DFT results

Formula & Space group & System & Method & Result \\
\hline
Al₇P₃As₄ & R3m, #160 & on the lattice of Ga7P3As4 & HSE & calculated band gap 1.9 eV \\
Li₂NbSbO₆ & R3̄, #148 & - & r²SCAN+D3(BJ)-ATM & calculated smallest direct gap 3.949 eV \\